Calculated properties

| Formula | Symmetry | System | Theory | Remark | Result |
|---|---|---|---|---|---|
| otherwise clean AlAs(110) | - | reaction Al(CH3)2* → AlCH3* + CH3* (decomposition of an adsorbed fragment; the group's CH3 moves to a surface Al atom that is bonded to its site, and its Al atom bonds to a surface As atom that is two bonds from its site) at two bonded surface atoms (Al-CH3 and As-Al(CH3)2), 1.36 nm² cell | ωB97M-V//r2SCAN+rVV10 | r2SCAN+rVV10 missed its lab check on barriers; the surface rearranged as it relaxed | kinetic barrier, largest minimum-to-TS energy rise 0.40 eV; reverse barrier 0.27 eV |
| amorphous oxide with a metal composition of In:Ga:Zn = 1:1:4 | - | Zn atom (neighbours O at 2.01, 2.05 and 2.13 Å; H at 1.64 Å; nearest metal Zn at 2.79 Å; 1.64 Å from the defect) at an O vacancy with one H 2.3 Å away (charge 0; as H on metal; the missing O was bonded to 1 In and 3 Zn; the metals nearest to the vacant site are Zn at 1.7 Å, Zn at 1.8 Å, Zn at 1.8 Å, In at 2.3 Å and Ga at 3.6 Å) | LAK on r2SCAN geometries | a learned potential made the glass; it may ionize in a larger cell; this form is never the stable one in HSE06 | l = 0 component of the spin population in the atom's PAW augmentation sphere -0.007 electrons; on-site p spin magnetisation within the PAW radius 0.005 electrons; d component of the site-projected spin magnetisation (PAW sphere) 0.019 electrons |
| reaction TiBr4* → TiBr3* + Br* on Al-terminated γ-TiAl(110) precovered with 3.7 CH3CH(CH2)CH3 per nm² | - | A = 1.37 nm² | harmonic transition-state theory on RPBE//rev-vdW-DF2 | the surface itself rearranges; may include the slab's own magnetism; the program warned about an electronic state; an adsorbed state may be short-lived; the layer rearranges into a higher form than its reference, and a lower one may exist; may include a further rebuilding of the surface; getting through the layer probably has a higher barrier; no saddle, as the path falls straight to the products; may be too fast, as any rise to the separated fragments isn't counted; the reactant is unbound in this method, so this means little | log10 of the forward rate constant in s⁻¹ at 200 °C -10.0; log10 of the forward rate constant in s⁻¹ at 300 °C -6.3; log10 of the forward rate constant in s⁻¹ at 400 °C -3.7 |
| the gas-phase dissociative ionization e⁻ + BMe2(acac) → BMe(acac) + CH3⁺ + 2 e⁻ | - | acac: acetylacetonato | r2SCAN-D4//ωB97X-D3(BJ) | not checked against measurements | thermodynamic threshold energy at 0 K 12.18 eV |
| homogeneous gas reaction Si(OCH₃)₄ + OH → Si(OCH₂)(OCH₃)₃ + H₂O (abstraction route) | - | - | PW6B95-D3(BJ)//ωB97X-D3(BJ) | - | enthalpy of reaction at 298 K -86.1 kJ mol⁻¹ |
| aqueous cleavage of the Si-Si bond of Si(OH)-Si at a corner of a ten-atom cage cut from silicon and capped with H, as on a (111) face (a cluster model of silicon) by F⁻ with NH4⁺ | - | 1 M pre-complexed etchant, +3 explicit H2O, associative route | r2SCAN-D4/SMD//B3LYP-D4 | this method missed its lab check | Gibbs free energy of activation ΔG‡ at 25 °C for the greatest climb from the reactants or any previously reached minimum 64.9 kJ mol⁻¹; log10(k_Eyring/s⁻¹) per bond at 25 °C with 1 mol/L pre-associated etchant 1.4 |
| the aqueous cleavage of the Si-N bond of SiF2-NH in the ring SiF2NH(SiH2NH) (a cluster model of silicon nitride) by HF with H3O⁺ | - | 3 further explicit waters, etchant at 1 mol/L, its parts already together, associative path | DLPNO-CCSD(T)/CBS//B3LYP-D4 plus ωB97M-V/SMD solvation | this method missed its lab check; rough, as its top isn't a saddle; ωB97M-V's Si-N barriers are far below those from measured etch rates | Gibbs free energy of activation ΔG‡ at 25 °C for the greatest climb from the reactants or any previously reached minimum 27.2 kJ mol⁻¹; log10(k_Eyring/s⁻¹) per bond at 25 °C with 1 mol/L pre-associated etchant 8.0 |
| beta-Ga₂O₃ | - | pair made of a Zn atom occupying a Ga lattice site and a vacant O site, -1 charge state, on the oxygen site coordinated by 3 Ga at 1.84 to 1.94 Å and the gallium site coordinated by 6 O at 1.94 to 2.07 Å | r2SCAN | such values missed their lab check, which had only other elements | Ga 2p binding-energy shift from the defect-free crystal in the initial-state approximation (average of 2 atoms 2.3 Å from the defect center) -0.22 eV |
| decomposition of surface-bound O₂ to 2 surface-bound oxygen atoms on the Ir(100) facet | - | - | rev-vdW-DF2 | this method missed its lab check; it probably has a faster way to split | activation barrier relative to the adsorbed reactant 0.08 eV; transition-state energy relative to the gas-phase reactant -1.92 eV |
| NbSi₂ | No. 180 | unsupported Ø 0.59 nm nanowire with [21̄1̄0] axial orientation, made, 9 atoms/cell, cell formula Nb₃Si₆, 300 K, I ∥ wire axis | PBEsol on rescaled r2SCAN geometries | not checked against measurements; partly reconstructed from the ideal cut; functionals differ widely on its moments | G_ball (ΔEF = -0.2 eV) 1.33 G₀; G_ball (ΔEF = -0.1 eV) 1.98 G₀; G_ball (ΔEF = +0.1 eV) 2.05 G₀; G_ball (ΔEF = +0.2 eV) 1.07 G₀ |
| encounter complex in the gas-phase protolytic reaction of SiCl(OH)₃ with H₂O yielding Si(OH)₄ and HCl | - | spin-zero state | ωB97M-V//ωB97X-D3(BJ) | not checked against measurements | ΔH_298 with respect to the isolated reactants -28.7 kJ mol⁻¹ |
| the gas-phase dissociative ionization e⁻ + SiPhF3 → SiPhF2⁺ + F + 2 e⁻ | - | - | CCSD(T)//ωB97X-D3(BJ) | not checked against measurements | thermodynamic threshold energy at 0 K 14.15 eV |